First-principles data

clean InP(110), etch step (*P)2(*PF)InF → the surface without it + InF(g) (InF leaving; once the site has reacted with 1 F2), 1.47 nm² cell / r²SCAN+rVV10 / zero-point correction to the reaction energy (to the separated products): -0.06 eV
AlN(0001) with a mixed 3:1 OH:H2O termination covering all outermost Al atoms, etch step *Al + *OH + HI(g) → *Al-I + H2O(g) (HI turning OH into H2O), 1.00 nm² cell / r²SCAN+rVV10 (remark: other bonds change too; the polar slab has an unscreened field; the surface is metastable, as it has a lower form) / zero-point correction to the reaction energy (from the separated reactants to the separated products): 0.06 eV
bromine-passivated Si(100)-2×1 surface with one bromine atom on each dimer atom, etch step (*Si)2SiBr2 + F2(g) → (*Si)SiBr2F + *SiF (F2 breaking the Si-Si back bond; once the site has reacted with 1 Br2), 1.18 nm² cell / r²SCAN+rVV10 (remark: includes the strain of a crowded layer; one ligand starts as a bridge to another atom; other bonds change too) / zero-point correction to the reaction energy (from the separated reactants to the product): 0.09 eV
Ru(10-10) with 4.4×10¹⁴ F/cm² on its terrace, etch step *RuO + *F → RuOF(g) (the Ru is an adatom, and takes F from the terrace), 0.92 nm² cell / r²SCAN+rVV10 (remark: r2SCAN+rVV10's magnetism here may be an artefact; the open-shell product is less sure) / zero-point correction to the reaction energy (to the separated products): -0.04 eV
non-crystalline Zr2Al2O7, reaction Al-O + H2 → Al-H + H-O of one molecule with one Al-O bond, at one 1.81 Å bond picked for a low product, with the attacked Al bonded to 5 O, and the leaving O to 2 Al and 1 Zr at angles of 104° and 136° to the bond / r²SCAN+rVV10 (remark: a learned potential made the glass; other bonds change too; the attacked bond doesn't fully break) / zero-point correction to the reaction energy (from the free gas and the empty glass): 0.27 eV
amorphous Ta2O5 with 4.7 OH per nm², reaction O-H* + O-Zr(NMe2)3* → (O)2Zr(NMe2)2* + HNMe2 (later ligand exchange; following O-H* + Zr(NMe2)4 → O-Zr(NMe2)3* + HNMe2; the grafted Zr is bonded to two O and one OH of the surface), 1.27 nm² cell / r²SCAN+rVV10 (remark: one patch of a glass that a learned potential made; the proton has already passed before the step; the starting fragment isn't quite the equation's) / zero-point correction to the reaction energy (to the separated products): -0.09 eV
amorphous Si3N4 with NH2 and NH surface densities of 4.3 and 4.3 nm⁻², etch step (*N)SiF3 + HF(g) → *NH + SiF4(g) (HF breaking the last Si-N back bond, with a neighbouring group of the surface as the proton's relay; once the site has reacted with 2 HF), at the Si that starts bonded to F at 1.58, F at 1.58, F at 1.58 and N at 1.67 Å, whose 1.67 Å bond breaks, 1.16 nm² cell / r²SCAN+rVV10 (remark: its edge-sharing tetrahedra may be unusually reactive; one patch of a glass that a learned potential made; one site of one small amorphous model; the surface is metastable, as it has a lower form) / zero-point correction to the reaction energy (from the separated reactants to the separated products): 0.07 eV
H-terminated Ge(111) (one H per surface Ge atom), etch step (*Ge)SiHF2 → *GeF + SiHF(g) (SiHF leaving), 1.25 nm² cell / r²SCAN+rVV10 / zero-point correction to the reaction energy (to the separated products): -0.14 eV
pristine rutile GeO2(110), etch step *GeBr + HBr(g) → *GeBr-Br + H (on 1 O) (HBr splitting its H-Br bond; once the site has reacted with 1 HBr), 1.07 nm² cell / r²SCAN+rVV10 (remark: other bonds change too; sensitive to the slab's thickness) / zero-point correction to the reaction energy (from the separated reactants to the product): 0.17 eV
non-crystalline LaAlO3, reaction Al-O + H2S → Al-SH + H-O of one molecule with one Al-O bond, at one 1.78 Å bond picked as typical, with the attacked Al bonded to 4 O, and the leaving O to 2 Al and 2 La at angles of 95°, 100° and 135° to the bond / r²SCAN+rVV10 (remark: a learned potential made the glass; other bonds change too; the molecule falls apart with no barrier; includes a lasting rearrangement of the glass) / zero-point correction to the reaction energy (from the free gas and the empty glass): 0.17 eV
uncovered Ni(111) surface, etch step ClF3(g) → Cl (on 3 Ni) + 3 F (each on 3 Ni) (ClF3 breaking its Cl-F bond), 0.83 nm² cell / r²SCAN+rVV10 / zero-point correction to the reaction energy (from the separated reactants to the product): 0.00 eV
H-terminated diamond(100)-(2×1) with one H per dimer atom, etch step (*C)2(*CH)CH → the surface without it + CH2(g) (CH2 leaving, with its neighbour's H), 1.01 nm² cell / r²SCAN+rVV10 (remark: for the first to leave a perfect terrace; its electronic state is in doubt; other bonds change too) / zero-point correction to the reaction energy (to the separated products): -0.48 eV
hydroxylated monoclinic HfO2(-111) with 2.3 terminal and 2.3 bridging OH/nm², reaction O-H* + VCl4 → O-VCl3* + HCl (first ligand exchange), 1.31 nm² cell / r²SCAN+rVV10 (remark: other bonds change too) / zero-point correction to the reaction energy (from the separated reactants to the separated products): -0.11 eV
Ti(0001) with 3.4×10¹⁴ F/cm² on its terrace, etch step *TiF + *F → TiF2(g) (the Ti is an adatom, and takes F from the terrace), 1.19 nm² cell / r²SCAN+rVV10 (remark: r2SCAN+rVV10's magnetism here may be an artefact; the open-shell product is less sure) / zero-point correction to the reaction energy (to the separated products): -0.05 eV
otherwise clean GaN(10-10) surface, reaction Al(CH3)2* + H* → AlCH3* + CH4(g) (elimination from an adsorbed fragment; the group's CH3 leaves with the other site's H) at two bonded surface atoms (Ga-H and N-Al(CH3)2), 1.32 nm² cell / r²SCAN+rVV10 (remark: the initial surface has a lower form; the surface rearranged as it relaxed) / zero-point correction to the reaction energy (to the separated products): 0.04 eV
hydrogen-passivated (2×1) reconstruction of the germanium (001) surface, outside the reaction site, reaction SiH2Cl2(g) → SiH2Cl* + Cl* (dissociative adsorption; SiH2Cl goes to the Ge atom and Cl to the B atom) at the two atoms of one dimer (bare Ge and bare B), 2.56 nm² cell / r²SCAN+rVV10 (remark: its electronic state is in doubt) / zero-point correction to the reaction energy (from the separated reactants to the product): 0.00 eV